Within r²SCAN, with independent particles, gray As (R-3m) (gap: HSE06, wavelength: 248, period: 100, width: 30, height: 150) is found to have a n (film, λ = 248 nm) of 1.06 and a film extinction coefficient at 248 nm of 2.71.
Within HSE, cristobalite-like GeSe2 (I-42d) is found to have a theoretical smallest valence-to-conduction band separation at the same k-point of 2.71 eV. Experiment gives GeSe2 (P21/c) a band gap of 2.5 eV (crystalline).
orthorhombic Ba$_{5}$Au$_{4}$ (Cmce) was studied in r²SCAN, where its density equals 7.57 g/cm3, its energy above the lowest-energy combination of other phases equals 1 meV/atom, its E$_{coh}$ per atom equals 3.35 eV per atom and its D(E$_{F}$) equals 0.71 per eV per atom.
Within GGA-PBEsol, Co24Pt5 (I-43m) is found to have an enthalpy of formation of -0.01 eV per atom.